Calculated properties

6-cation-layer unsupported (101) slab of anatase TiO2 (space group I41/amd), 2×1 cell, bare, 2 Y_Ti + 1 V_O per 39 Å² cell, dopants in the second cation layer
functional: LDA on r2SCAN+rVV10 geometries
remark: not checked against measurements
solution energy (taking up bixbyite Y2O3 and giving off rutile TiO2): 0.978 eV per Y
doping-induced shift of the dopant-side vacuum level relative to the far-side vacuum level: -0.43 eV

m-Hf0.5Zr0.5O2 (001) slab in vacuum (P21/c, 6 cation layers), Hf and Zr in alternate planes, 2×1 cell, bare, doped with 1 Y for Hf and 1 interstitial H per 53 Å² cell, dopants in the middle layers
functional: r2SCAN+rVV10
remark: not checked against measurements
solution energy, taking up bixbyite Y2O3 and H2O and giving off monoclinic HfO2: -0.035 eV per Y

m-HfO2 (001) slab in vacuum (P21/c, 6 cation layers), 2×1 cell with bare faces: 1 Y substituted for Hf, 1 H_i, 53 Å² cell, dopants in the central layers
functional: one-shot HSE06 on r2SCAN+rVV10 orbitals and geometries
remark: not checked against measurements
solution energy, taking up bixbyite Y2O3 and H2O and giving off monoclinic HfO2: 0.458 eV per Y